According to DFT-r2SCAN, Y3PtZn3 (space group Imm2) has a Js of 0.034 T and a spin polarization at EF of 4 %.
At the r2SCAN+U level, TlUCl4 (space group C2/c) shows a Js of 0.19 T.
According to DFT-r2SCAN, YRh2Sn (space group Fm-3m) has a Js of 0.12 T and a spin polarization at EF of 18 %.
At the r2SCAN+U level, LiPbWF₈ (space group I4̄, no. 82) shows a Js of 0.078 T.